DFT results

Formula	Symmetry	Theory	Shear modulus (VRH average) [GPa]	Aggregate Young's modulus Y (VRH) [GPa]	Frequency of the highest optical mode at Γ in the computed cell [1/cm]	Enthalpy of mixing ΔH_mix from the Cmc21 end members Cd₂HgS₃ and Zn₂HgS₃ [meV atom⁻¹]	Hill-averaged Poisson ratio	Isotropic aggregate VP [km s⁻¹]
ZnCd₃Hg₂S₆	P1	PET-OMat-S (machine-learned potential)	18.60	50.00	289.6	4.095	0.344	3.790